DFT results

MgHg3Te4 [P-43m, No. 215]; GGA-PBEsol (remark: doubtful); orientation-averaged phonon thermal conductivity at 300 K for isotopically pure material: 1.107 W m⁻¹ K⁻¹
PbGe [Imm2, No. 44]; r²SCAN (remark: doubtful; metallic, and in good metals electrons carry most of the heat; the lattice part leaves out scattering by electrons, so may be too high); orientation-averaged phonon thermal conductivity at 300 K for isotopically pure material: 6.132 W m⁻¹ K⁻¹
In3GaP4 [P-43m]; r²SCAN (remark: doubtful); orientation-averaged phonon thermal conductivity at 300 K for isotopically pure material: 54.19 W m⁻¹ K⁻¹
zinc-blende ZnS [F-43m]; r²SCAN; orientation-averaged phonon thermal conductivity at 300 K for isotopically pure material: 40.37 W m⁻¹ K⁻¹
α-calcium fluoride; r²SCAN (remark: doubtful: two programs disagree under PBEsol); orientation-averaged phonon thermal conductivity at 300 K for isotopically pure material: 12.47 W m⁻¹ K⁻¹
Ba2RhTaO6 [Fm-3m]; r²SCAN (remark: doubtful); orientation-averaged phonon thermal conductivity at 300 K for isotopically pure material: 10.04 W m⁻¹ K⁻¹
Hg3CdTe4 [P-43m, No. 215]; r²SCAN (remark: doubtful); orientation-averaged phonon thermal conductivity at 300 K for isotopically pure material: 0.883 W m⁻¹ K⁻¹